formula & space group & case & theory & remark & specific surface energy [J/m^2] \\
\hline
rhenium ditelluride(110) slab & #205 & 9.2 Å film & optB86b-vdW & doubtful: it includes the strain energy of another functional's geometry & 0.98 \\
rock-salt sodium fluoride(001) slab & #225 & 6.9 Å film & DFT-LDA & doubtful: it includes the strain energy of another functional's geometry & 0.41 \\
C$_2$NbSi(11$\bar{2}$0) slab & #160 & 9.6 Å film & DFT (PBE) & - & 1.68 \\
AlBN2 & R3m & (11-20) surface, 7.2 Å film & rev-vdW-DF2 & doubtful: it includes the strain energy of another functional's geometry & 1.44 \\
hexagonal germania(0001) slab & - & 19.0 Å film & DFT (PBE) & doubtful: it includes the strain energy of another functional's geometry & 0.70 \\
CsCl-type RuSc(110) slab & - & 4.5 Å film & DFT (PBE) & - & 1.84 \\
ordered Sn$_{0.5}$Si$_{0.5}$O$_2$(010) slab & #65 & 6.5 Å film & SevenNet-l3i5 (machine-learned potential) & - & 0.95 \\
mercuric telluride(110) slab & #216 & 6.9 Å film & PET-OMat-S+D3(BJ) (machine-learned potential) & - & 0.29 \\